DFT results

r2SCAN+rVV10 gives benzaldehyde adsorbed on bare Ru(0001) (associative (non-dissociative) adsorption at 0.99 nm⁻²) a shortest bond from adsorbate C to surface Ru of 2.13 Å, a shortest bond from adsorbate O to surface Ru of 2.19 Å, a maximum change in C–O bond length upon adsorption of 0.153 Å, a largest Δd(C-C) on adsorption of 0.065 Å and a maximum change in C–H bond length upon adsorption of -0.022 Å.